DFT results

the reaction CH3CH(CH3)NC(CH3)(O)NCH(CH3)CH3* → CH3CH(CH3)NC(CH3)O* + CH3CH(CH3)N* on Cu(111) / rev-vdW-DF2 / TS N···C distance (bond cleavage): 1.91 Å / imaginary frequency of the transition state (magnitude, rigid slab): 363 cm-1 / net adsorbate charge at the transition state from Bader analysis: -1.21 e / zero-point energy correction to the forward activation energy: -0.03 eV